LaBiO2I2 in P4mm
functional: r2SCAN meta-GGA
density ρ: 6.610 g/cm³
mean nearest-neighbour (NN) spacing: 2.728 Å
lattice parameter along the a axis: 4.093 Å
c lattice constant: 9.505 Å
avg. 1NN shell distance (I site): 3.811 Å

TiCu2Ir in Fm-3m
functional: r2SCAN meta-GGA
density ρ: 11.55 g/cm³
mean nearest-neighbour (NN) spacing: 2.579 Å
lattice parameter along the a axis: 5.955 Å
mean distance d_avg of the 8 nearest atoms from the Ir site: 2.579 Å

Cs2PbBr6 in Fm-3m
functional: HSE06 hybrid DFT
density ρ: 4.473 g/cm³
mean nearest-neighbour (NN) spacing: 2.985 Å
lattice parameter along the a axis: 11.22 Å
mean distance d_avg of the 6 nearest atoms from the Pb site: 2.704 Å

Pb4Cd2Se5S in C2/m
functional: r2SCAN meta-GGA
density ρ: 7.614 g/cm³
mean nearest-neighbour (NN) spacing: 2.873 Å
lattice parameter along the a axis: 7.394 Å
lattice parameter b: 12.67 Å
c lattice constant: 7.392 Å
lattice angle β of the conventional cell: 111.1 degrees

ZnCd3Se4 in P-43m
functional: DFT (PBEsol)
density ρ: 5.613 g/cm³
mean nearest-neighbour (NN) spacing: 2.523 Å
lattice parameter along the a axis: 5.968 Å
mean distance d_avg of the 4 nearest atoms from the Zn site: 2.460 Å

Ba2LiO3 in Immm
functional: r2SCAN meta-GGA
density ρ: 5.302 g/cm³
mean nearest-neighbour (NN) spacing: 2.287 Å
lattice parameter along the a axis: 3.739 Å
lattice parameter b: 4.048 Å
c lattice constant: 13.64 Å
mean distance d_avg of the 4 nearest atoms from the Li site: 2.085 Å

ZnTlAlSeTe3 in P1
functional: HSE06 hybrid DFT
density ρ: 5.741 g/cm³
mean nearest-neighbour (NN) spacing: 2.566 Å
lattice parameter along the a axis: 5.957 Å
lattice parameter b: 5.964 Å
c lattice constant: 7.427 Å
mean distance d_avg of the 4 nearest atoms from the Tl site: 2.820 Å

HfTaAsP in P-6m2
functional: r2SCAN meta-GGA
density ρ: 10.87 g/cm³
mean nearest-neighbour (NN) spacing: 2.549 Å
lattice parameter along the a axis: 3.687 Å
c lattice constant: 12.08 Å
mean distance d_avg of the 6 nearest atoms from the Ta site: 2.587 Å

Ge2SSeTe2 in P3m1
functional: rVV10
density ρ: 5.501 g/cm³
mean nearest-neighbour (NN) spacing: 2.744 Å
lattice parameter along the a axis: 3.630 Å
c lattice constant: 13.53 Å
avg. 1NN shell distance (Ge site): 2.735 Å

Co2FePb in Fm-3m
functional: r2SCAN meta-GGA
density ρ: 11.28 g/cm³
mean nearest-neighbour (NN) spacing: 2.631 Å
lattice parameter along the a axis: 6.075 Å
mean distance d_avg of the 8 nearest atoms from the Pb site: 2.631 Å

Al3AsSb2 in P-4m2
functional: r2SCAN meta-GGA
density ρ: 4.070 g/cm³
mean nearest-neighbour (NN) spacing: 2.583 Å
lattice parameter along the a axis: 4.253 Å
c lattice constant: 18.01 Å
mean distance d_avg of the 4 nearest atoms from the Al site: 2.605 Å

Ca2Y4PtAu5 in I4/mmm
functional: r2SCAN meta-GGA
density ρ: 9.756 g/cm³
mean nearest-neighbour (NN) spacing: 3.062 Å
lattice parameter along the a axis: 5.063 Å
c lattice constant: 21.46 Å
average bond length from Au to its 13 closest atoms: 3.272 Å
average bond length from Pt to its 13 closest atoms: 3.240 Å

Nb6InSn in Pm-3, -1% uniaxial strain parallel to [001]
functional: r2SCAN meta-GGA
density ρ: 8.807 g/cm³
mean nearest-neighbour (NN) spacing: 2.699 Å
smallest first-neighbour distance of tin: 2.948 Å
d_max from Sn to its first coordination shell: 2.964 Å
average strain perpendicular to the loading direction: 0.411 %

Cs2Al2N2S in C2/m
functional: r2SCAN meta-GGA
density ρ: 4.322 g/cm³
mean nearest-neighbour (NN) spacing: 2.353 Å
lattice parameter along the a axis: 12.55 Å
lattice parameter b: 3.442 Å
c lattice constant: 8.680 Å
lattice angle β of the conventional cell: 128.9 degrees

In2Ga2NSb3 in P3m1
functional: r2SCAN meta-GGA
density ρ: 5.661 g/cm³
mean nearest-neighbour (NN) spacing: 2.516 Å
lattice parameter along the a axis: 4.233 Å
c lattice constant: 14.14 Å
mean distance d_avg of the 4 nearest atoms from the N site: 2.389 Å

zircon-type LuVO4 in I41/amd
functional: HSE06 hybrid DFT
density ρ: 6.264 g/cm³
mean nearest-neighbour (NN) spacing: 1.789 Å
lattice parameter along the a axis: 7.036 Å
c lattice constant: 6.210 Å
average bond length from Lu to its 8 closest atoms: 2.335 Å
experiment: density 6.266 g/cm³ (zircon-type, single crystal, 296 K, X-ray density, single-crystal X-ray diffraction), a = 7.024, c = 6.232 Å (zircon type)